DFT results

4H-silicon carbide, B-Cl pair (B$_\text{C}$–Cl$_\text{C}$), 4H polytype, charge +1, spin 1/2, on the hexagonal site of C and the quasi-cubic site of C, about Cs symmetry, nucleus: C with 4 Si at 1.83 to 1.91 Å, 1.83 Å from the atom with the most spin, mean of 2 alike
functional: HSE06 hybrid DFT
A$_{iso}$(¹³C): 30.8 MHz
b(¹³C) (where A∥ = a + 2b): 2.15 MHz
N↑ − N↓ in the atom's Voronoi cell: 0.032 electrons
net s-electron spin within the atom's projector augmented-wave sphere: 0.004 electrons
local p-channel spin population (PAW-sphere projection): 0.005 electrons

α-cristobalite SiO$_{2}$(101) surface with 4.9 single silanols/nm², etch step (*O)3SiF + HF(g) → (*O)2SiF2 + *OH (HF breaking the Si-O back bond; biaxially strained by -4%), 1.50 nm² surface cell
functional: HSE06-D3(BJ)//r2SCAN+rVV10
remark: r2SCAN+rVV10 missed its lab check on barriers
energy barrier from the adsorbed reactants to the transition state: 1.73 eV
transition-state energy relative to the separated reactants: 1.09 eV
back-reaction barrier: 0.79 eV

bare monoclinic HfO2(001), ordered monolayer of the carboxylic acid C13H10O2 (R-COOH → RCOO* + H*, R = biphenyl-4-yl, H* on a surface anion), 2.53 molecules per nm², 2 per cell
functional: optB88-vdW on rev-vdW-DF2 geometries
remark: not checked against measurements; the surface may rebuild to a lower form; includes a rearrangement of the surface
reaction energy per molecule relative to the uncoated surface and gas-phase molecules (negative = favorable): -3.45 eV

HfZrO4 in Pc, Al on Zr's site next to N on O's site, polar orthorhombic phase, Hf and Zr in alternate (001) planes, charge +1, spin 1/2, on the O site with 1 Hf and 2 Zr at a mean 2.11 Å, about C1 symmetry, nucleus: Hf with 7 O at 2.05 to 2.27 Å, 3.06 Å from the atom with the most spin
functional: HSE06 hybrid DFT
N↑ − N↓ in the atom's Voronoi cell: 0.009 electrons
net s-electron spin within the atom's projector augmented-wave sphere: 0.001 electrons
local p-channel spin population (PAW-sphere projection): 0.001 electrons
d contribution to the site's PAW-sphere spin magnetisation: 0.006 electrons

bixbyite indium(III) oxide in Ia$\bar{3}$, Si-Si pair (Si$_\text{In}$–Si$_\text{In}$), charge +2, C1 symmetry, atom: the defect's Si with the longer distance to its nearest O, with 4 O as neighbours
functional: r2SCAN meta-GGA
remark: further local modes may be missing
on-site IFC along the stiffest principal axis (rest of the lattice fixed): 37.9 eV/Å²
middle eigenvalue of the on-site force-constant matrix with all other atoms held fixed: 32.2 eV/Å²
on-site force constant along the softest direction (all other atoms fixed): 26.8 eV/Å²

Ga$_{2}$O$_{3}$ with an amorphous structure, O atom (bonded to 3 Ga; 3.60 Å from the defect) at interstitial H (charge -1; as H on metal; nearest metals Ga at 1.6 Å, Ga at 2.0 Å, Ga at 2.7 Å, Ga at 2.9 Å and Ga at 2.9 Å)
functional: LAK on r2SCAN geometries
remark: such values missed their lab check; a learned potential made the glass; usually not the lowest form at this charge
C_Q(¹⁷O): 4.89 MHz

γ-InSe (R3m) with As on 6.25% of the Se sites (1.1×10²¹ cm⁻³), bulk layered crystal, periodic array of neutral dopants, site beside 3 In (in its layer's lower half, along z), at the undoped r2SCAN+rVV10 lattice, site symmetry 3m, no spin-orbit coupling
functional: r2SCAN on r2SCAN+rVV10 geometries
remark: the same calculation in HSE06 missed its lab check; another form is close in energy, and other methods may prefer it
calculated shift in bandgap energy from the undoped to the doped crystal (host-like band edges): -0.132 eV

a shorted capacitor of wurtzite Zn0.67Mg0.33O (0001) between Re(0001) electrodes, 8 cation planes thick, ordered alloy with zigzag chains of the rarer cation, hcp Re strained to fit the film, single domain
functional: HSE06 band edges on the r2SCAN+rVV10 line-up
remark: this method missed its lab check; an interface reacted; a band edge is near the Fermi level in r2SCAN+rVV10, so carriers may spill into the film
n-type Schottky barrier with polarisation pointing away from the interface: -0.01 eV
φ$_{Bn}$ at the interface where P points from the film into the electrode: 0.88 eV
p-type Schottky barrier with polarisation pointing away from the interface: 3.45 eV
Φ$_{p}$ (P pointing toward the interface): 2.56 eV

the reaction SiN(CH3)2* + H* → HN(CH3)2* + Si* on Si/Ti-terminated Ti5Si3(0001)
functional: rev-vdW-DF2
remark: this method missed its lab check; the program warned about an electronic state; the saddle is only one stage's, and another may be higher; a much lower path may exist; DFT didn't follow the whole path
E$_{a}$ relative to separately adsorbed reactants: 2.37 eV

hydroxyl-covered (0001) face of alpha-Al$_{2}$O$_{3}$ bearing 15.3 bridged OH groups per square nanometre, Si atom (in C4H10O2Si; bonded to 2 O, and to 2 O of the surface) of the adsorbed product of the step O-H* + O-Si(OEt)3* → (O)2Si(OEt)2* + EtOH (earlier: Si(OEt)4 binds at O-H and loses OEt as EtOH), surface concentration Γ = 0.73 nm⁻²
functional: HSE06 ΔSCF on r2SCAN+rVV10 geometries
remark: its lab check passed, but had no case like this; the product may have lower forms
Si 2p3/2 BE (vs. E$_{vac}$ of the adsorbate-free surface, one-point calibration to experiment): 106.43 eV

Ti-doped t-Hf$_{0.5}$Zr$_{0.5}$O$_{2}$ (P42/nmc, 12.5% Ti on cation sites), polar-phase (111) in-plane lattice, ε$_{∥}$ = +2%, this phase in its lowest-energy epitaxial orientation, single quasirandom Hf$_{14}$Zr$_{14}$Ti$_{4}$O$_{64}$ supercell
functional: r2SCAN+rVV10
remark: the tetragonal cell is distorted, and is tetragonal only on average
mass density: 7.703 g/cc
effective polar vibrational mode frequency: 209 cm^-1

SiF$_{3}$-CH$_{2}$F cluster (modelling a low-k film, as deposited or after a plasma) undergoing Si-C bond cleavage by HF in water, 3 additional explicit H₂O, etchant at 1 mol L⁻¹, associative reaction path
functional: LC-ωPBE-D3(BJ)/SMD//B3LYP-D4
remark: this method missed its lab check; the change with temperature is unreliable
log10 of the pseudo-first-order Eyring rate constant per bond in s⁻¹ at 80 °C and 1 mol/L etchant: -7.4

CH3Br adsorbed on Al-terminated D023-ZrAl3(110)
functional: r2SCAN+rVV10//rev-vdW-DF2
remark: the same calculation in rev-vdW-DF2 missed its lab check
adsorbate binding energy (negative = attractive): -0.44 eV
ΔE$_{f}$ (vs. CH$_{4}$(g), HBr(g), H$_{2}$(g)): 0.41 eV

amorphous InZnO_x (In/Zn = 1/2), O atom (bonded to 1 In and 3 Zn at 1.92 to 2.13 Å), undefected host, quenched structure no. 7
functional: r2SCAN with semicore states
remark: such values missed their lab check; a learned potential made the glass
C_Q(¹⁷O): -1.15 MHz

WSi$_{2}$(112) surface reaction WF$_{6}$* → WF$_{5}$* + F* (tetragonal structure, Si-terminated slab, 14.5 at./nm² of preadsorbed Si), surface cell area 1.24 nm²
functional: optB88-vdW//rev-vdW-DF2
remark: the same calculation in rev-vdW-DF2 missed its lab check on clean surfaces' barriers; an adsorbed state may be short-lived; the search may have missed a lower arrangement of the layer; the saddle is mainly another motion than the bond's breaking
intrinsic activation energy of the surface step, from the adsorbed reactant: 0.09 eV

amorphous InZnO_x (In/Zn = 2/1), O atom (bonded to 3 In and 1 Zn at 1.95 to 2.28 Å), undefected host, quenched structure no. 3
functional: LAK on r2SCAN geometries
remark: such values missed their lab check; a learned potential made the glass
C_Q(¹⁷O): -1.03 MHz

Zr–O bond cleavage in ZrF$_{3}$-OZr(OH)$_{3}$ (a cluster model of ZrO$_{2}$) by H$_{3}$PO$_{4}$ in aqueous solution, extra explicit waters: 3, etchant: 1 M, path: new group binds to the metal first
functional: LC-ωPBE-D3(BJ)/SMD//B3LYP-D4
remark: this method missed its lab check; the metal has fewer neighbors than in many solids, so may react far more easily than its film; the metal may hold too few waters; ωB97M-V's barriers on metals are below measured ones; forms with a further bridge, which can be much lower, were left out
free energy of activation ΔG$_{act}$ (25 °C, max. rise from reactants or any prior minimum): 47.6 kJ/mol
log10 of the pseudo-first-order Eyring rate constant per bond in s⁻¹ at 25 °C and 1 mol/L etchant: 4.5

bare Mo(110), gain peak (mostly the symmetric C-H stretch of CH3 bonded to Si) in the infrared difference spectrum (after less before, reacting groups only, field normal to the surface, 20 cm-1 line width) of the step SiHMe3 → SiMe3* + H*, 1.1 nm² cell
functional: r2SCAN+rVV10
remark: not checked against measurements; the product may have lower forms
per-cell gain in infrared absorption intensity, given as that of one equally tall line: 9.6 km/mol

elementary step cyclo[C(CH$_{2}$CH$_{3}$)CH$_{2}$CH$_{2}$CH$_{2}$CH$_{2}$]* → cyclo[C(CH$_{2}$CH$_{3}$)CH$_{2}$CH$_{2}$CH$_{2}$CH]* + H* on the Al/Ru-terminated RuAl(110) surface
functional: rev-vdW-DF2
C-H separation at the saddle point for the dissociating bond: 1.40 angstrom
magnitude of the imaginary vibrational wavenumber at the saddle point, slab kept rigid: 500 cm^-1
Bader charge on the adsorbate in the transition state (net): -0.23 e

diamond (Fd-3m) with Te on 1.56% of the C sites (2.8×10²¹ cm⁻³), periodic array of neutral dopants, at the undoped r2SCAN lattice, third-lowest competing form, site symmetry -43m
functional: r2SCAN meta-GGA
remark: not checked against measurements
total-energy difference from the preferred dopant configuration with site point group 3m: 0.28 eV
⟨d$_{NN}$⟩ around Te: 1.896 angstrom
deviation of the tellurium position from the ideal site: 0.00 angstrom

cubic nickel disilicide in Fm$\bar{3}$m, Cd-for-Si substitution (Cd$_\text{Si}$), chemical potentials bounded by the elemental phases or spontaneous vacancy formation, competing compounds not considered
functional: r2SCAN meta-GGA
remark: not checked against measurements
Cd impurity formation energy in the Ni-rich limit, referenced to bulk Cd: 0.43 eV
Cd impurity formation energy in the Si-rich limit, referenced to bulk Cd: 0.60 eV

cubic diamond (carbon), substitutional Fe (Fe$_\text{C}$), most favourable atomic arrangement for each defect charge
functional: HSE06 hybrid DFT
lowest eigenvalue of the elastic dipole tensor in charge state -1, with the Fermi level at the VBM (positive for lattice expansion): 21.4 eV
second-largest principal value of the elastic dipole tensor P$_{ij}$ at q = -1 with the Fermi level at the valence band edge (positive sign for expansion): 21.4 eV
most positive principal value of the elastic dipole tensor for charge state -1, Fermi level pinned at the VBM (positive for an expansive defect): 32.8 eV

reaction Ni(tmeda)Cl2* + SiH3* → Ni(tmeda)Cl* + SiH3Cl* on Ni/Si-terminated NiSi(010) (axes b < a < c), tmeda: tetramethylethylenediamine
functional: rev-vdW-DF2
remark: this method missed its lab check; a pose with a barely broken bond is lower; the path may rise further; only an estimate, as no saddle converged
E$_{a}$ relative to separately adsorbed reactants: 0.32 eV

monoclinic IGZO in P2/m, W-O pair (W$_\text{In}$–O$_\text{i}$), ordered-cation cell, In site, coordination number 6 (O), d$_{avg}$ = 2.19 Å, M = 1 μB (q = +2), M = 0 μB (q = +1), metastable at q = +2
functional: r2SCAN meta-GGA
remark: one charge is never the lowest (negative U); one charge would lose its carrier to a band; such values missed their lab check
effective phonon frequency ħΩ for charge state +2 in the +2/+1 configuration coordinate diagram: 15 meV
reorganisation energy λ for q = +1, starting at the q = +2 equilibrium geometry: 1.47 eV
Huang–Rhys factor for lattice relaxation after the charge-state change +2 → +1, evaluated in charge state +1: 57
effective phonon frequency ħΩ for charge state +1 in the +2/+1 configuration coordinate diagram: 23 meV
free-to-bound emission linewidth at 0 K (electron capture in charge state +2): 0.48 eV

reaction 12 HfCpCl3(g) + 4 NH3(g) → Hf3N4(s) + 9 HfCl4(g) + 12 CpH(g)
functional: RPBE//rev-vdW-DF2
remark: this method missed its lab check, putting depositions too far uphill
reaction energy (electronic): 7.09 eV
ΔG at 200 °C with each gas at 1 bar: 2.90 eV
ΔG at 300 °C with each gas at 1 bar: 2.22 eV
ΔG at 400 °C with each gas at 1 bar: 1.57 eV

Mn_i in amorphous Al$_{2}$O$_{3}$, lowest-energy site per supercell, averaged over supercells
functional: PBEsol on r2SCAN geometries
remark: not checked against measurements; a learned potential made the glass; an electronic state is unsure; charge or spin leaves the guest in some cells
transition level ε(+1/0) measured from the VBM: 3.25 eV

surface reaction HfF$_{2}$_ads → HfF_ads + F_ads on HfN(100), Hf/N termination
functional: optB88-vdW//rev-vdW-DF2
remark: the same calculation in rev-vdW-DF2 missed its lab check
intrinsic activation energy of the surface step, from the adsorbed reactant: 1.73 eV

gas-phase proton-transfer reaction TaH(CH$_{3}$O)$_{4}$ + H$_{2}$ → TaH$_{2}$(CH$_{3}$O)$_{3}$ + CH$_{3}$OH
functional: transition-state theory with Eckart tunneling on PBE0-D3(BJ)//ωB97X-D3(BJ)
remark: the same calculation in ωB97M-V missed its lab check on rates
decadic logarithm of the reaction rate constant in cm³ per molecule per second at 100 °C in the high-pressure limit: -28.5
decadic logarithm of the reaction rate constant in cm³ per molecule per second at 200 °C in the high-pressure limit: -25.0
decadic logarithm of the reaction rate constant in cm³ per molecule per second at 300 °C in the high-pressure limit: -22.7
decadic logarithm of the reaction rate constant in cm³ per molecule per second at 400 °C in the high-pressure limit: -21.1

monoclinic lanthanum cadmium arsenide (La$_{3}$Cd$_{2}$As$_{6}$) in C2/m, r2SCAN-optimized geometry with lattice parameters b < c < a
functional: r2SCAN + spin-orbit coupling
average carrier speed at the Fermi level: 12.5 ×10⁵ m/s

amorphous multicomponent oxide with In, Ga and Zn cations in a mole ratio of 2:1:3, O atom (bonded to 1 In, 1 Ga and 1 Zn; 2.13 Å from the defect) at interstitial H (charge +1; as a hydroxyl; nearest metals Zn at 2.4 Å, In at 2.7 Å, In at 2.7 Å, Zn at 2.9 Å and Zn at 3.0 Å)
functional: LAK on r2SCAN geometries
remark: such values missed their lab check; a learned potential made the glass
C_Q(¹⁷O): 3.88 MHz

amorphous In-Ga-Zn oxide (In:Ga:Zn = 5:1:3), O atom (bonded to 3 In and 1 Zn; 3.33 Å from the defect) at an O vacancy (charge +2; the missing O was bonded to 2 In and 2 Zn; nearest metals In at 2.1 Å, Zn at 2.4 Å, In at 2.6 Å, Zn at 2.8 Å and Zn at 2.8 Å)
functional: LAK on r2SCAN geometries
remark: such values missed their lab check; a learned potential made the glass; includes a lasting rearrangement of the glass
C_Q(¹⁷O): -1.73 MHz

H-transfer step from adsorbed CH$_{3}$C(CH$_{2}$)(CH$_{3}$)NH$_{2}$ to the W(110) surface, CH$_{3}$C(CH$_{2}$)(CH$_{3}$)NH$_{2}$* → CH$_{3}$C(CH)(CH$_{3}$)NH$_{2}$* + H*
functional: RPBE//rev-vdW-DF2
intrinsic activation energy of the surface step, from the adsorbed reactant: 0.61 eV